Calculated properties

Formula	Symmetry	Theory	Remark	Cell volume per atom [Å3/atom]
ZrTiPt₂Se₆Te₂	Cm	rev-vdW-DF2	-	23.7
Hf₂ZrTiN₄	R3̄m	PET-MAD-S 1.6 (machine-learned potential)	-	11.3
CaAlAsO	P6₃mc	hybrid DFT (HSE06)	-	18.6
Ti₂As	I4/mmm	DFT (r2SCAN)	-	15.9
CsPbInBr₅Cl	P1	SevenNet-l3i5 (machine-learned potential)	-	43.6
Be₃ZnTe₂S₂	Cmm2	optPBE-vdW	-	20.1
Rb₂Li₂SeTe	P4mm	PET-OMat-S (machine-learned potential)	-	30.1
USbAsO6	Cm	rVV10+U	-	15.0
ordered Hf₁.₅Ti₀.₅Pd	P4mm	DFT (r2SCAN)	-	18.5
MgCdZn₂Se₃S	Cm	MACE-MPA-0 (machine-learned potential)	-	25.2
ordered CuSe₀.₅S₀.₅	P2₁	PET-OMAD-S (machine-learned potential)	-	17.4
Mn₅CuGe₂	Amm2	SevenNet-0 (machine-learned potential)	doubtful: it relaxed to a cell whose proportions differ from the given one's by over 8%	12.4